DFT results

r2SCAN+D3(BJ) run on Al2Se5 [C2/m], -3% uniaxial deformation along [010] finished: longest distance from Se to its first shell of neighbours = 2.653 Å, mean transverse strain = 0.760 %